Simulation summary

When GeSiP₂ (P3m1) is calculated with LDA, the E_form is -0.04 eV per atom. We ran SevenNet-l3i5 (machine-learned potential) on TiNbO4 (P-4m2) and found that its E_form is -2.62 eV per atom. We ran LDA on the Na-Cd-Pb compound Na₂CdPb (F4̄3m) and found that its E_form is -0.25 eV per atom. When Ta₂PVO₁₀ (Pm) is calculated with PBE (remark: doubtful: it includes the strain energy of another functional's geometry), the E_form is -2.33 eV per atom. When the Pt-Ag-Cu-Al compound PtAgCuAl (Pmmm) is calculated with SevenNet-l3i5 (machine-learned potential), the E_form is -0.40 eV per atom. We ran PBE on SrNi2GaSi (I4mm) and found that its E_form is -0.48 eV per atom. We ran PET-MAD-S 1.6 (machine-learned potential) on SrPbF₄ (strontium lead fluoride) (P4/mmm) and found that its E_form is -3.44 eV per atom. When Sn₄SSeTe₂ (Pmm2) is calculated with PBE, the E_form is -0.34 eV per atom.